Q: What does HSE12s give for the (10-11) surface plane of ilmenite-type sodium manganese trichloride (10.8 Å film)?
A: The CBM depth below vacuum is 2.12 eV.